First-principles data

At the r2SCAN+rVV10 level, the 121Sb Mössbauer parameters of cubic uranium antimonide (U3Sb4) [I-43d, No. 220] shows a Sb isomer shift relative to InSb of 0.56 mm/s, an antimony nuclear quadrupole coupling e²Qq of -2.47 mm/s, a V_zz(Sb) of 5.64 ×10²¹ V/m² and a η_Q(Sb) of 0.23.
At the DFT (r2SCAN) level, the 121Sb Mössbauer parameters of tetragonal CeMgSbN [P4/nmm, No. 129] shows a Sb isomer shift relative to InSb of 0.56 mm/s, an antimony nuclear quadrupole coupling e²Qq of -3.13 mm/s, a V_zz(Sb) of 7.15 ×10²¹ V/m² and a η_Q(Sb) of 0.00.
At the r2SCAN+rVV10 level, the 121Sb Mössbauer spectrum of ThRhSb [F-43m] shows a Sb isomer shift relative to InSb of 1.37 mm/s and an antimony nuclear quadrupole coupling e²Qq of 0.00 mm/s.
According to DFT (r2SCAN), the 121Sb Mössbauer parameters of monoclinic barium antimonide (Ba5Sb) [C2/m, No. 12] has a Sb isomer shift relative to InSb of 0.86 mm/s, an antimony nuclear quadrupole coupling e²Qq of 4.81 mm/s, a V_zz(Sb) of -11.0 ×10²¹ V/m² and a η_Q(Sb) of 0.56.
According to DFT (r2SCAN), the 121Sb Mössbauer parameters of monoclinic Ni8SbAs2 [C2/m, No. 12] has a Sb isomer shift relative to InSb of 2.98 mm/s, an antimony nuclear quadrupole coupling e²Qq of -5.97 mm/s, a V_zz(Sb) of 13.6 ×10²¹ V/m² and a η_Q(Sb) of 0.40.
At the DFT (r2SCAN) level, the 121Sb Mössbauer spectrum of LiAuSb [F-43m] shows a Sb isomer shift relative to InSb of 0.43 mm/s and an antimony nuclear quadrupole coupling e²Qq of 0.00 mm/s.
According to DFT (r2SCAN), the 121Sb Mössbauer parameters of monoclinic manganese palladium antimonide (MnPd4Sb) [C2/m, No. 12] has a Sb isomer shift relative to InSb of 1.38 mm/s, an antimony nuclear quadrupole coupling e²Qq of 1.68 mm/s, a V_zz(Sb) of -3.82 ×10²¹ V/m² and a η_Q(Sb) of 0.48.
At the DFT (r2SCAN) level, the 121Sb Mössbauer parameters of tetragonal rhodium palladium antimonide (Rh2PdSb) [P4/mmm, No. 123] shows a Sb isomer shift relative to InSb of 1.41 mm/s, an antimony nuclear quadrupole coupling e²Qq of 1.85 mm/s, a V_zz(Sb) of -4.22 ×10²¹ V/m² and a η_Q(Sb) of 0.00.
At the r2SCAN+rVV10 level, the 121Sb Mössbauer spectrum of VSbSe [C2/m] shows a Sb isomer shift relative to InSb of -1.81 mm/s, an antimony nuclear quadrupole coupling e²Qq of 15.65 mm/s, a V_zz(Sb) of -35.7 ×10²¹ V/m² and a η_Q(Sb) of 0.12.
According to DFT (r2SCAN), the 121Sb Mössbauer parameters of tetragonal Zr10CrSb4As [I422, No. 97] has a Sb isomer shift relative to InSb of 2.20 mm/s, an antimony nuclear quadrupole coupling e²Qq of 5.25 mm/s, a V_zz(Sb) of 12.0 ×10²¹ V/m² and a η_Q(Sb) of 0.98.
According to r2SCAN+rVV10, the 121Sb Mössbauer parameters of monoclinic ordered Cs1.5Na0.5Sb [C2/c, No. 15] has a Sb isomer shift relative to InSb of 0.40 mm/s, an antimony nuclear quadrupole coupling e²Qq of -19.22 mm/s, a V_zz(Sb) of 43.8 ×10²¹ V/m² and a η_Q(Sb) of 0.18.
According to DFT (r2SCAN), the 121Sb Mössbauer spectrum of Ba3NiSb2O9 [P63/mmc] has a Sb isomer shift relative to InSb of 7.66 mm/s, an antimony nuclear quadrupole coupling e²Qq of -0.58 mm/s, a V_zz(Sb) of 1.31 ×10²¹ V/m² and a η_Q(Sb) of 0.17.
At the DFT (r2SCAN) level, the 121Sb Mössbauer parameters of rhombohedral Cu3Mg2SbO6 [R-3c, No. 167] shows a Sb isomer shift relative to InSb of 7.34 mm/s, an antimony nuclear quadrupole coupling e²Qq of -2.12 mm/s, a V_zz(Sb) of 4.83 ×10²¹ V/m² and a η_Q(Sb) of 0.00.
According to DFT (r2SCAN), the 121Sb Mössbauer spectrum of Ca2CoSbO6 [P21/m] has a Sb isomer shift relative to InSb of 8.13 mm/s, an antimony nuclear quadrupole coupling e²Qq of -4.82 mm/s, a V_zz(Sb) of 11.0 ×10²¹ V/m² and a η_Q(Sb) of 0.21.
At the DFT (r2SCAN) level, the 121Sb Mössbauer spectrum of Au5Sb [Cmmm] shows a Sb isomer shift relative to InSb of -3.70 mm/s, an antimony nuclear quadrupole coupling e²Qq of -2.26 mm/s, a V_zz(Sb) of 5.16 ×10²¹ V/m² and a η_Q(Sb) of 0.02.
At the DFT (r2SCAN) level, the 121Sb Mössbauer parameters of orthorhombic magnesium iridium antimonide (MgIrSb) [Pnma, No. 62] shows a Sb isomer shift relative to InSb of 2.01 mm/s, an antimony nuclear quadrupole coupling e²Qq of -5.28 mm/s, a V_zz(Sb) of 12.0 ×10²¹ V/m² and a η_Q(Sb) of 0.61.
At the r2SCAN+rVV10 level, the 121Sb Mössbauer parameters of triclinic Ag2SbTe2 [P-1, No. 2] shows a Sb isomer shift relative to InSb of -3.86 mm/s, an antimony nuclear quadrupole coupling e²Qq of 10.32 mm/s, a V_zz(Sb) of -23.5 ×10²¹ V/m² and a η_Q(Sb) of 0.50.
At the DFT (r2SCAN) level, the 121Sb Mössbauer parameters of monoclinic barium palladium tin antimonide (BaPd2SnSb) [P2_1/m, No. 11] shows a Sb isomer shift relative to InSb of 0.89 mm/s, an antimony nuclear quadrupole coupling e²Qq of -3.07 mm/s, a V_zz(Sb) of 7.01 ×10²¹ V/m² and a η_Q(Sb) of 0.11.
According to r2SCAN+rVV10, the 121Sb Mössbauer parameters of monoclinic strontium rhodium antimonide (SrRhSb) [P2_1/c, No. 14] has a Sb isomer shift relative to InSb of 1.34 mm/s, an antimony nuclear quadrupole coupling e²Qq of 7.58 mm/s, a V_zz(Sb) of 17.3 ×10²¹ V/m² and a η_Q(Sb) of 1.
At the DFT (r2SCAN) level, the 121Sb Mössbauer parameters of cubic Ba2TmSbO6 [Fm-3m, No. 225] shows a Sb isomer shift relative to InSb of 8.43 mm/s and an antimony nuclear quadrupole coupling e²Qq of 0.00 mm/s.
According to DFT (r2SCAN), the 121Sb Mössbauer parameters of orthorhombic Sc4C2Sb [Cmcm, No. 63] has a Sb isomer shift relative to InSb of 1.21 mm/s.
At the DFT (r2SCAN) level, the 121Sb Mössbauer spectrum of Ti4SbN2S [P-6m2] shows a Sb isomer shift relative to InSb of 0.33 mm/s, an antimony nuclear quadrupole coupling e²Qq of 8.75 mm/s, a V_zz(Sb) of -20.0 ×10²¹ V/m² and a η_Q(Sb) of 0.00.
According to DFT (r2SCAN), the 121Sb Mössbauer parameters of rhombohedral magnesium platinum antimonide (Mg8Pt6Sb) [R-3, No. 148] has a Sb isomer shift relative to InSb of 1.18 mm/s, an antimony nuclear quadrupole coupling e²Qq of -4.42 mm/s, a V_zz(Sb) of 10.1 ×10²¹ V/m² and a η_Q(Sb) of 0.00.
At the DFT (r2SCAN) level, the 121Sb Mössbauer spectrum of Sc4AlC2Sb [P-6m2] shows a Sb isomer shift relative to InSb of -0.83 mm/s, an antimony nuclear quadrupole coupling e²Qq of 15.70 mm/s, a V_zz(Sb) of -35.8 ×10²¹ V/m² and a η_Q(Sb) of 0.00.
According to r2SCAN+rVV10, the 121Sb Mössbauer parameters of orthorhombic CsAg2SbSe4 [I222, No. 23] has a Sb isomer shift relative to InSb of 1.11 mm/s, an antimony nuclear quadrupole coupling e²Qq of -0.16 mm/s, a V_zz(Sb) of 0.36 ×10²¹ V/m² and a η_Q(Sb) of 0.05.
According to DFT (r2SCAN), the 121Sb Mössbauer spectrum of Ni2PtSb [P4/mmm] has a Sb isomer shift relative to InSb of 2.35 mm/s, an antimony nuclear quadrupole coupling e²Qq of 1.11 mm/s, a V_zz(Sb) of -2.52 ×10²¹ V/m² and a η_Q(Sb) of 0.20.
According to DFT (r2SCAN), the 121Sb Mössbauer parameters of tetragonal platinum indium antimonide (Pt8In2Sb) [P4/mmm, No. 123] has a Sb isomer shift relative to InSb of 2.92 mm/s and an antimony nuclear quadrupole coupling e²Qq of 0.53 mm/s.
At the DFT (r2SCAN) level, the 121Sb Mössbauer parameters of monoclinic Rh2SbTe3 [Pm, No. 6] shows a Sb isomer shift relative to InSb of -0.81 mm/s, an antimony nuclear quadrupole coupling e²Qq of -12.59 mm/s, a V_zz(Sb) of 28.7 ×10²¹ V/m² and a η_Q(Sb) of 0.15.
At the DFT (r2SCAN) level, the 121Sb Mössbauer spectrum of Cs2Sb2B2O7 [P-3m1] shows a Sb isomer shift relative to InSb of -1.06 mm/s, an antimony nuclear quadrupole coupling e²Qq of 13.64 mm/s, a V_zz(Sb) of -31.1 ×10²¹ V/m² and a η_Q(Sb) of 0.00.
According to DFT (r2SCAN), the 121Sb Mössbauer spectrum of LaNiRhGaSb [P4/nmm] has a Sb isomer shift relative to InSb of 2.01 mm/s, an antimony nuclear quadrupole coupling e²Qq of 1.32 mm/s, a V_zz(Sb) of -3.00 ×10²¹ V/m² and a η_Q(Sb) of 0.00.
According to DFT (r2SCAN), the 121Sb Mössbauer parameters of hexagonal zirconium nickel antimonide (Zr5NiSb3) [P6_3/mcm, No. 193] has a Sb isomer shift relative to InSb of 1.88 mm/s, an antimony nuclear quadrupole coupling e²Qq of -2.58 mm/s, a V_zz(Sb) of 5.87 ×10²¹ V/m² and a η_Q(Sb) of 0.88.
At the r2SCAN+rVV10 level, the 121Sb Mössbauer parameters of monoclinic chromium antimony trisulfide (CrSbS3) [P2_1/m, No. 11] shows a Sb isomer shift relative to InSb of -5.94 mm/s, an antimony nuclear quadrupole coupling e²Qq of 6.07 mm/s, a V_zz(Sb) of -13.8 ×10²¹ V/m² and a η_Q(Sb) of 0.34.